{"formula": "Cu substituting for Si at the (211) twin boundary in C11b WSi2", "case": "Si substitutional site, 2.0 Å off the boundary plane, 1 solute/0.85 nm²", "xc": "r2SCAN meta-GGA", "remark": "not checked against measurements", "solute segregation energy, referenced to a substitutional site in bulk WSi2 (negative values favour segregation) [eV]": -0.08}